DFT results

formula, space group, functional, remark, energy relative to the composition-weighted average of SrMg₂Ag and SrIn₂Ag in their P4/mmm forms [meV atom⁻¹]
SrMgInAg, "I4/mmm, #139", r2SCAN meta-GGA, doubtful: it includes the strain energy of another functional's geometry, -33.59